DFT results

Compound & Case & Functional & Remark & I$_{IR}$ per cell (in-plane, x + y) [km/mol] \\
\hline
amorphous SiO$_2$ with 4.1 OH/nm² & band of the bend of OH bonded to Si (mixed with the Si-O stretch of OH bonded to Si; O-C stretch of CH3 bonded to O; 2 modes per cell) at the reacting site after the step O-H* + Si(nPr)(OMe)3 → O-Si(nPr)(OMe)2* + MeOH, in-plane cell area of 1.5 nm² & DFT (PBEsol) & not checked against measurements; one small patch, and a learned potential made the glass; another conformer than in r2SCAN+rVV10; the product may have lower forms; rough, from few k-points & 300 \\